First-principles data

With LDA, we obtain for HMgOF [Pmn21] (remark: doubtful) a directional harmonic mean hole mass ⟨1/m_h*⟩⁻¹ of 2.173 mₑ.
Calculations on ZnSnSSe [P3m1] with LDA yield a directional harmonic mean hole mass ⟨1/m_h*⟩⁻¹ of 0.246 mₑ.
Calculations on SnOsNbLi [F-43m] with LDA (remark: doubtful: the gap is so narrow that the bands may be inverted) yield a directional harmonic mean hole mass ⟨1/m_h*⟩⁻¹ of 0.496 mₑ.
With SCAN+rVV10, we obtain for AgCd2AlSe4 [I-42m] (remark: doubtful) a directional harmonic mean hole mass ⟨1/m_h*⟩⁻¹ of 0.408 mₑ.
With PBEsol, we obtain for Al4Ga3B3P8As2 [Cm] (remark: doubtful: it relaxed to a cell whose proportions differ from the given one's by over 8%) a directional harmonic mean hole mass ⟨1/m_h*⟩⁻¹ of 0.317 mₑ and a ΔH_mix relative to Al2Ga3P4As (R3m) and Al2B3P4As (R3m) of 45.45 meV per atom.
Calculations on Sb2ScBiSe3Te3 [Pm] with rev-vdW-DF2 (remark: doubtful) yield a directional harmonic mean hole mass ⟨1/m_h*⟩⁻¹ of 0.505 mₑ.
Calculations on Cs4Na4Tl4Bi3Sb [R3m] with r2SCAN yield a directional harmonic mean hole mass ⟨1/m_h*⟩⁻¹ of 0.417 mₑ and a ΔH_mix relative to CsNaTlBi (R3m) and CsNaTlSb (R3m) of 0.265 meV per atom.
Calculations on TeSe3O8 [Pm] with rev-vdW-DF2 yield a directional harmonic mean hole mass ⟨1/m_h*⟩⁻¹ of 2.052 mₑ and a median optical transition energy E_med of 6.098 eV.